We ran HSE06 on the point defect Ni_i in 4H-carborundum (space group P63mc) and found that its distance from the Ni atom to its nearest neighbour, C (charge +2) is 2.08 Å, its distance from the Ni atom to its nearest neighbour, C (charge +1) is 1.93 Å and its distance from the Ni atom to its nearest neighbour, C (charge 0) is 1.98 Å.